Simulation summary

1. β-Al1.25In0.25Ga0.5O3/β-AlGaO3 on β-Al1.25In0.25Ga0.5O3(010): a dielectric-dependent hybrid + SOC (remark: this method failed a lab check: barrier for holes) band offset VBM(β-Al1.25In0.25Ga0.5O3) − VBM(β-AlGaO3) -0.117 eV
2. In0.625Al0.375P/Ge heterojunction, strained to Ge (110): HSE06 + SOC (remark: this method failed a lab check: barrier for electrons) band offset CBM(Ge) − CBM(In0.625Al0.375P) -0.195 eV
3. KTaO3/BiSc0.5Lu0.5O3 on KTaO3(001): a dielectric-dependent hybrid + SOC (remark: this method failed a lab check: barrier for electrons) band offset CBM(BiSc0.5Lu0.5O3) − CBM(KTaO3) 0.887 eV
4. ZrO2/Ge: dielectric-dependent PBE0 (remark: a learned potential made the glass; this method failed its lab check) calculated insulator band gap 5.448 eV